Simulation summary

- wurtzite zinc(II) oxide (P63mc), Zn-site vanadium, charge +2, spin 1/2, about Cs symmetry, nucleus: Zn with 4 O at 1.93 to 2.09 Å, 3.31 Å from the atom with the most spin, mean of 2 alike: DD-PBE0 on HSE06 geometries ⁶⁷Zn electric quadrupole coupling e²qQ/h 22.4 MHz, atomic spin population (Voronoi partitioning) 0.003 electrons
- IGZO (InGaZnO4) (P2/m), Zn–Zn complex (ZnGa–ZnGa), Ga and Zn ordered in rows, charge -1, spin 1/2, about Cs symmetry, nucleus: Zn with 4 O at 1.94 to 2.00 Å, 2.46 Å from the atom with the most spin: PBEsol on HSE06 geometries ⁶⁷Zn electric quadrupole coupling e²qQ/h 14.0 MHz, atomic spin population (Voronoi partitioning) 0.046 electrons